According to r²SCAN+rVV10, a freestanding (101)-oriented HfO2 thin film 8 cation layers thick, cut from the ferroelectric orthorhombic Pca2_1 phase (P ∥ c, 3 × (O → 2 F) per face, 36 Å² cell) (remark: not checked against measurements; it may have no barrier to the lower form; only metastable; the k-mesh can miss a band edge) has an electron affinity (from the bulk band edge, polarization's positive face) of 3.97 eV and an electron affinity (from the bulk band edge, polarization's negative face) of 5.56 eV.
At the LAK ΔSCF on r²SCAN geometries level, an O atom (neighbours Ga at 1.82 Å (which has 4 O), In at 2.13 Å (5 O), In at 2.17 Å (6 O); 2.49 Å from the defect) at interstitial H (charge -1; as H on metal; nearest metals Ga at 1.7 Å, In at 1.9 Å, Zn at 2.2 Å, Ga at 3.0 Å and In at 3.4 Å) in In-Ga-Zn oxide (amorphous, 3:1:2 metal atomic ratio) (remark: not checked against measurements; a learned potential made the glass; the structure isn't a minimum in HSE06; usually not the lowest form at this charge; without the cell's charged background, about 0.2 eV higher per unit of positive charge) shows a core-level O 1s binding-energy shift (relative to its element's mean in the defect-free film) of -0.51 eV.
According to rev-vdW-DF2//r²SCAN+rVV10, the reaction hexyne → C6H9* + H* (by C-H scission; hexyne = 3-hexyne) on bare ruthenium(0001) (simulation cell cross-section 1.01 nm²) (remark: not checked against measurements) has a reaction energy (from the separated reactants to the adsorbed products, with the surface annealed) of -3.44 eV.
According to rev-vdW-DF2, CHC-covered Mo(321) (cell cross-section 1.11 nm^2) (remark: the surface itself rearranges; a forced packing, past saturation) has a mean formation energy per adsorbate (12.6 per nm², against CH4(g) and H2(g)) of 2.81 eV.
At the PBEsol level, wurtzite AlN containing 8.33 at.% gadolinium relative to total cations (biaxially strained (+3%) (0001) film, single Al44Gd4N48 SQS, coherent polarization reversal through the layered hexagonal phase) (remark: the same calculation in r2SCAN+rVV10 missed its lab check; real films switch at far lower fields) shows an intrinsic coercive field from the path's steepest slope (forward) of 20.2 MV/cm and an intrinsic coercive field from the path's steepest slope (backward) of 20.0 MV/cm.
According to LAK on r²SCAN geometries, a Zn atom (bonded to 4 O; 3.40 Å from the defect) at an O vacancy holding one H (charge +1; as H on metal; the missing O was bonded to 2 In and 1 Ga; nearest metals Ga at 1.8 Å, In at 2.3 Å, In at 2.4 Å, Ga at 3.3 Å and Zn at 3.4 Å) in InGaZnO4 in a low-density amorphous state at 4.75 g/cm³ (remark: such values missed their lab check; a learned potential made the glass) has a quadrupole coupling C_Q of ⁶⁷Zn of 44.3 MHz.
At the ωB97M-V/SMD//B3LYP-D4 with no outer waters level, the aqueous conversion of [GeF(OH)3(H2O)] (trigonal bipyramidal, singlet) to [GeF(OH)3] (tetrahedral, singlet) (water in the balanced reaction taken as liquid) (remark: not checked against measurements) shows a standard Gibbs energy change at 25 °C of -6.0 kJ/mol.
According to r2SCAN, normal In-O bond near the interface of a-HfO2 on a-In3GaZn2O8 (2.3 Å into the amorphous In3GaZn2O8 from interface 1, total charge 0, reaction: In-O + H2 → In-H + H-O) (remark: one path at one site in one model; the bonds that change differ from those named; not checked against measurements) has an energy of the initial state relative to the neutral site alone and H2 in the gas of 0.43 eV, an energy of the transition state relative to the neutral site alone and H2 in the gas of 1.51 eV and an energy of the final state relative to the neutral site alone and H2 in the gas of 1.12 eV.
According to r2SCAN, Zr5Sn3S (P63/mcm) (r2SCAN structure) has a mean Fermi velocity of 3.87 ×10⁵ m/s.
At the rev-vdW-DF2//r²SCAN+rVV10 level, the reaction RuO4 → RuO4 (which only trades O with the surface, and is left with no bond to it) on amorphous SiO2 with 4.1 Si-CH3 per nm² (1.45 nm² cell) (remark: not checked against measurements; a product has no bond to the surface, and might desorb; may include the release of crowding strain; one patch of a glass that a learned potential made; other bonds change too; the slab may have a lower form) shows a reaction energy (from the separated reactants to the adsorbed products) of -0.25 eV.
According to r²SCAN ΔSCF on r²SCAN+rVV10 geometries, an Al atom (bonded to H and 2 C, and to O of the surface) of intact adsorbed AlHMe2 on hydroxylated α-Al2O3(0001) termination with 15.3 μ-OH/nm² (coverage = 0.73/nm2) (remark: its lab check passed, but had no case like this; its calibration, in a metal, may not carry over) has a core-level Al 2p3/2 binding energy (from the vacuum level of the adsorbate-free surface, calibrated to one measured line) of 77.09 eV.
At the RPBE//rev-vdW-DF2 level, SiBrCl3(ads) → SiBrCl2(ads) + Cl(ads) on Si-terminated Mo3Si(110) (remark: DFT didn't follow the whole path) shows an energy of the transition state relative to the gas-phase reactant of 0.78 eV.
At the PBEsol level, Ta2Se3 (#11) (geometry optimized at the r²SCAN level, axis convention b < a < c) shows a product ρλ of resistivity and mean free path (constant mean free path, from the conductivity's mean over directions) of 34.1 ×10⁻¹⁶ Ω m².
According to r2SCAN, the selenium–chlorine complex (Se_Si–Cl_i) in c-Si (charge +1, Cs symmetry, local vibrational mode: the only one, mainly a stretch of Si-Cl) has an isotope shift of the harmonic wavenumber (³⁷Cl in place of ³⁵Cl at the defect's Cl) of -6.8 cm-1 and an isotope shift of the harmonic wavenumber (³⁰Si in place of ²⁸Si at a Si 2.05 Å from the defect's Cl) of -7.9 cm-1.
According to vdW-DF2, CF3 on the bare rhodium (111) surface (non-dissociative adsorption, θ = 1.01 nm⁻²) (remark: the same calculation in r2SCAN+rVV10 missed its lab check) has an adsorption energy (negative if bound) of -2.07 eV.
At the r2SCAN level, amorphous Ni60Nb40 with one niobium atom removed (avg. over sites) (remark: not checked against measurements; a learned potential made the glass; only 2 sites gave a value; sites were chosen for an easy hop of the host's atom) shows a formation energy (against bulk Nb) of 2.52 eV.